When perovskite CaTiO3 with 4 Ti replaced by Zr in a supercell of 8 formula units (a single unstressed quasi-random cell) is calculated with r2SCAN+rVV10 (remark: not checked against measurements), the energy relative to 0.5 perovskite CaTiO3 + 0.5 perovskite CaZrO3 is 91.4 meV per formula unit.

We ran HSE06 on a Hf atom (bonded to 5 O at 1.91 to 2.13 Å; 2.5 Å from the defect's centre; 0.5 Å into the amorphous HfO2 from the interface) at an O vacancy (charge +2; 1.9 Å into the amorphous Al2O3 from the interface) in a stack of amorphous HfO2 on amorphous Al2O3 (remark: one small model of the interface; includes a wider rearrangement of the stack) and found that its intrinsic-atomic-orbital (IAO) charge of Hf (ground state) is 1.59 e.

We ran B2GP-PLYP-D3(BJ)//ωB97X-D3(BJ) on gaseous BMe(NMe2)2 (name: bis(dimethylamino)(methyl)borane) and found that its vertical ionization energy is 7.64 eV.

We ran r2SCAN on r2SCAN+rVV10 geometries on a surface Ru atom (bonded to H and 9 Ru, and to C of the adsorbate; 1.2 Å below the adsorbate-free surface's top heavy atom) beside intact adsorbed (benzene)(1,3-cyclohexadiene)ruthenium on O-precovered Ru(0001) (0.25 ML, hcp sites, 2×2) (coverage = 0.99/nm2) and found that its Bader charge of Ru (ground state) is 0.05 e and its Bader charge of Ru (with the core hole, counting its charge) is -0.24 e.

We ran r2SCAN+rVV10 on HfCl4 adsorbed on a full inhibitor layer of iodoethane (bound by EtI → C2H5* + I*; 2.7 per nm²) on clean Cu(111) surface (supercell area of 1.48 nm²) (remark: not checked against measurements; the inhibitors move aside, over an unknown barrier) and found that its molecular adsorption energy (negative if bound) is -0.52 eV.

When the gas-phase ligand exchange TiCpCl3 + AlH3 → TiHCpCl2 + AlH2Cl is calculated with transition-state theory with Eckart tunneling on PW6B95-D3(BJ)//ωB97X-D3(BJ) (remark: not checked against measurements; in ωB97M-V at 300 °C it's limited by collisions, so only an upper bound; overstated, as the saddle lies below the reactants), the log10 of the rate constant in cm³ molecule⁻¹ s⁻¹ (100 °C, high-pressure limit) is -9.4, the log10 of the rate constant in cm³ molecule⁻¹ s⁻¹ (200 °C, high-pressure limit) is -9.3, the log10 of the rate constant in cm³ molecule⁻¹ s⁻¹ (300 °C, high-pressure limit) is -9.3 and the log10 of the rate constant in cm³ molecule⁻¹ s⁻¹ (400 °C, high-pressure limit) is -9.5.

When an isolated pair of neutral Ar and V atoms (lowest electronic state found, spin-unrestricted) is calculated with scalar-relativistic LDA (remark: unlike r2SCAN's), the net number of unpaired spins (0.25 Å apart) is 1, the net number of unpaired spins (0.4 Å apart) is 1, the net number of unpaired spins (0.8 Å apart) is 1, the net number of unpaired spins (1.1 Å apart) is 3, the net number of unpaired spins (1.3 Å apart) is 3 and the net number of unpaired spins (1.4 Å apart) is 3.

We ran B2GP-PLYP-D3(BJ)//ωB97X-D3(BJ) on the gas-phase DEA reaction NbO(NH2)3 + e⁻ → Nb(NH2)3⁻ + O (remark: not checked against measurements; a structure keeps a stray imaginary mode; a ground state's spin is unsure) and found that its thermochemical threshold energy at 0 K is 8.00 eV.

We ran HSE06 on interstitial O in a TiN(001)/m-ZrO2(010)/TiN(001) stack with an excess of 5.5 O per nm² (separation of 1.8 Å from the electrode's top atomic plane facing interface 2, areal concentration 9.2×10¹³ cm⁻²) (remark: one site in one model; the defect moves or rebonds away from this site; includes a wider rearrangement of the stack; not checked against measurements) and found that its formation energy at the electrode's Fermi level (against O2 molecules) is -1.60 eV.

When 3-hexyne adsorbed on amorphous Si2N2O with 1.7 NH2, 3.4 OH and 3.4 NH per nm² (molecular adsorption, coverage 0.85 nm⁻²) is calculated with r2SCAN+rVV10 (remark: not checked against measurements; one small patch, and a learned potential made the glass; the surface is metastable, as it has a lower form), the adsorption energy (negative if bound) is -0.75 eV.

When titanium-doped ZrO2, monoclinic P21/c polymorph, 12.5% cation-site doping (stress-free, Zr28Ti4O64 SQS supercell, one configuration) is calculated with r2SCAN+rVV10, the monoclinic angle is 99.2 degrees and the volume per cation site is 34.33 Å³.

When an excess carbon atom in a-W2N (top of the lowest-barrier long-range migration path in one cell, tungsten neighbors at 1.92, 1.99 and 2.01 Å) is calculated with r2SCAN (remark: a learned potential made the glass; no mode is imaginary here, as the unstable one also moves the host), the vibrational frequency of C in the fixed host (lowest of three modes) is 94 cm⁻¹, the vibrational frequency of C in the fixed host (middle of three modes) is 615 cm⁻¹ and the vibrational frequency of C in the fixed host (highest of three modes) is 855 cm⁻¹.